{"formula": "AlGaAs2(110) covered by Na", "xc": "r²SCAN", "interface energy [J m⁻²]": -0.523}
{"formula": "BP(110) covered by Cr", "xc": "r²SCAN", "interface energy [J m⁻²]": 2.19}
{"formula": "Ca on Ga2AsP(110)", "xc": "r²SCAN", "interface energy [J m⁻²]": -3.05}
{"formula": "Ge(001) covered by Cr3Si", "xc": "r²SCAN", "interface energy [J m⁻²]": 2.26}
{"formula": "Zr on ZnSe(001)", "xc": "r²SCAN", "interface energy [J m⁻²]": -0.797}
{"formula": "Mo on InP(110)", "xc": "r²SCAN", "interface energy [J m⁻²]": 1.17}
{"formula": "GaSb(001) covered by Pt", "xc": "r²SCAN", "interface energy [J m⁻²]": -1.38}
{"formula": "SiGe(001) covered by PtGe", "xc": "r²SCAN", "interface energy [J m⁻²]": 0.608}